{"formula": "triclinic ReMo₃O₁₂", "sg": "P1", "xc": "r2SCAN+U", "mean linear thermal expansion at 300 K in the full quasi-harmonic approximation by r2SCAN+U [10⁻⁶/K]": 19.4, "share of the positive part of the expansion at 300 K that modes with a negative Grüneisen parameter cancel, by r2SCAN+U [%]": 3}